Calculated properties

With GGA-PBE, we obtain for monoclinic NbPS2SbTa (space group Cm, no. 8) (superlattice with 1/1 periodicity) a mean distance from Ta to its 5 nearest neighbours of 2.532 Å and a mean distance from Nb to its 5 nearest neighbours of 2.519 Å.